| formula | case | theory | remark | E(+2/0) − EV in terms of the 4H-SiC valence band edge [eV] |
|---|---|---|---|---|
| C vacancy near the nitrided SiO2/4H-SiC interfaces on both polar faces | 0.8 Å into the 4H-SiC from interface 2, the C face, (000-1), of 4H-SiC against nitrided SiO2, at a site bonded to 1 O + 3 Si | r²SCAN | one site in one model; the defect moves or rebonds away from this site; the same calculation in HSE06 missed its lab check | 0.43 |